DFT results

| Formula | Symmetry | Method | Remark | TiAu9–TiCu9 mixing energy (C2/m endmembers as reference) [meV per atom] |
|---|---|---|---|---|
| Au2 Cu7 Ti1 | C2/m | r2SCAN | doubtful | -19.73 |
| Au8 Cu1 Ti1 | C2/m | SG4 | doubtful: it includes the strain energy of another functional's geometry | -26.40 |